Computed values

Ga4HgAs4Se [No. 160], interstitial H, defect formation energy minimized over growth conditions
functional: r2SCAN+rVV10 with HSE06 band edges
remark: further charges may be stable
charge-state +1 formation energy (EF at the VB maximum): 0.94 eV
charge-state -1 formation energy (EF at the VB maximum): 2.72 eV

chalcopyrite GaInP2, substitutional Si impurity at the Ga site, defect formation energy minimized over growth conditions
functional: r2SCAN with HSE06 band edges
charge-state +1 formation energy (EF at the VB maximum): -0.92 eV
charge-state 0 formation energy (EF at the VB maximum): 1.04 eV
charge-state -1 formation energy (EF at the VB maximum): 3.53 eV

chalcopyrite BeSiAs2, antisite As on the Si sublattice, defect formation energy minimized over growth conditions
functional: r2SCAN with HSE06 band edges
charge-state +1 formation energy (EF at the VB maximum): -0.01 eV
charge-state 0 formation energy (EF at the VB maximum): 1.05 eV
charge-state -1 formation energy (EF at the VB maximum): 2.56 eV

stibnite Sb2S3, native Sb interstitial, defect formation energy minimized over growth conditions
functional: r2SCAN+rVV10 with HSE06 band edges
charge-state +3 formation energy (EF at the VB maximum): -1.13 eV
charge-state +2 formation energy (EF at the VB maximum): -0.03 eV
charge-state +1 formation energy (EF at the VB maximum): 0.69 eV
charge-state 0 formation energy (EF at the VB maximum): 2.17 eV
charge-state -1 formation energy (EF at the VB maximum): 3.29 eV

K4Ru2OCl10 [I4/mmm], F on O's site, in equilibrium with the phases into which the crystal would decompose
functional: r2SCAN+rVV10 with HSE06 band edges
charge-state +1 formation energy (EF at the VB maximum): -1.02 eV
charge-state 0 formation energy (EF at the VB maximum): 0.17 eV

Cd4MgTe5 [No. 119], antisite Mg on the Cd sublattice, at (0, 0, 0.4), Wyckoff 4e, for the growth condition that minimizes the defect's E_f
functional: r2SCAN+rVV10 with HSE06 band edges
charge-state 0 formation energy (EF at the VB maximum): 0.01 eV

Ag3NSeO3 [No. 161], substitutional S impurity at the N site, chemical potentials set by the host's decomposition products
functional: r2SCAN with HSE06 band edges
charge-state +1 formation energy (EF at the VB maximum): 1.26 eV
charge-state 0 formation energy (EF at the VB maximum): 2.21 eV
charge-state -1 formation energy (EF at the VB maximum): 3.56 eV

ZnMg2Se2S [No. 36], S-site vacancy, defect formation energy minimized over growth conditions
functional: r2SCAN with HSE06 band edges
charge-state +2 formation energy (EF at the VB maximum): -1.23 eV
charge-state +1 formation energy (EF at the VB maximum): 0.67 eV
charge-state 0 formation energy (EF at the VB maximum): 2.23 eV
charge-state -1 formation energy (EF at the VB maximum): 5.57 eV
charge-state -2 formation energy (EF at the VB maximum): 9.14 eV